Simulation summary

| formula | case | functional | remark | log10 of the desorption rate constant in s⁻¹ at 200 °C | log10 of the desorption rate constant in s⁻¹ at 300 °C | log10 of the desorption rate constant in s⁻¹ at 400 °C |
|---|---|---|---|---|---|---|
| H2 on Ni/Si-terminated NiSi(111) | - | detailed balance with unit sticking on rev-vdW-DF2 | this method missed its lab check on binding energies | 10.9 | 10.9 | 10.8 |
| Al(N(CH3)2)2(Me-amd) adsorbed on Al/Ir-terminated IrAl(110) | Me-amd: N,N'-dimethylacetamidinate | detailed balance with unit sticking on rev-vdW-DF2 | this method missed its lab check on binding energies | -5.6 | -0.5 | 3.0 |
| MoF5 on Mo(111) | - | detailed balance with unit sticking on optB88-vdW//rev-vdW-DF2 | the same calculation in rev-vdW-DF2 missed its lab check on binding energies; some starts fell apart, so it may be short-lived | -33.5 | -24.4 | -18.0 |
| HCl on Al-terminated γ-TiAl(110) | - | detailed balance with unit sticking on rev-vdW-DF2 | this method missed its lab check on binding energies | 11.6 | 11.9 | 12.1 |
| atomic Br adsorbed on W(110) | - | detailed balance with unit sticking on RPBE//rev-vdW-DF2 | the same calculation in rev-vdW-DF2 missed its lab check on binding energies | -20.4 | -14.4 | -10.1 |
| SiClF3 adsorbate on IrSi(011) with Si termination, indexed with axes b < a < c | - | detailed balance with unit sticking on optB88-vdW//rev-vdW-DF2 | the same calculation in rev-vdW-DF2 missed its lab check on binding energies | 12.0 | 12.5 | 12.9 |
| cyclo[CH2CH2CH2CHCH] adsorbed on Si/Ti-terminated C54-TiSi2(131) (axes a < b < c) | - | detailed balance with unit sticking on r2SCAN+rVV10//rev-vdW-DF2 | the same calculation in rev-vdW-DF2 missed its lab check on binding energies | 3.9 | 6.4 | 8.1 |
| Si2Cl6 adsorbed on the Si-terminated (10-11) surface of hexagonal MoSi2 | - | detailed balance with unit sticking on r2SCAN+rVV10//rev-vdW-DF2 | the same calculation in rev-vdW-DF2 missed its lab check on binding energies | 11.6 | 12.4 | 13.0 |